Q: What does ωB97X-D3(BJ) give for the entrance-channel complex of the gas-phase Pt(CH3)F(CO)2 + HF → PtF2(CO)2 + CH4 protolysis (spin multiplicity 1)?
A: The platinum–carbon distance for the bond that the reaction cleaves is 2.05 Å, the Mayer bond order of the Pt–C bond broken in the reaction is 0.90, the hydrogen–fluorine distance for the bond that the reaction cleaves is 0.96 Å, the Mayer bond order of the H–F bond broken in the reaction is 0.86, the r_Pt–F (bond formed during the reaction) is 3.51 Å and the Mayer bond order of the new Pt–F bond made by the reaction is 0.02.

Task: estimate the ωB97X-D3(BJ) result for the transition state of the gas-phase protolysis Pt(CH3)CpI2 + HI → PtCpI3 + CH4 (via the spin-singlet route).
Answer: breaking platinum–carbon bond distance 2.25 Å, MBO(Pt–C) for the breaking bond 0.58, breaking hydrogen–iodine bond distance 2.22 Å, MBO(H–I) for the breaking bond 0.44, incipient Pt–I bond distance 3.78 Å and forming-bond Pt-I Mayer BO 0.09